First-principles data

crystal & case & method & remark & surface stress along the 8.61 Å cell edge (tensile positive) [N/m] & tension-positive surface stress at right angles to the cell's 8.61 Å side [N/m] & magnitude of the shear component of the surface stress along the 8.61 Å axis [N/m] \\
\hline
Pbcn GeO2 (001) slab model (α-PbO2 prototype, 6 cation layers, no substrate) & indexing cell 4.3 × 5.3 × 4.8 Å, surface cell 2×1, H2O coverage per face: 5 per 46 Å² & r²SCAN+rVV10 & not checked against measurements & -3.08 & -2.42 & 0.01 \\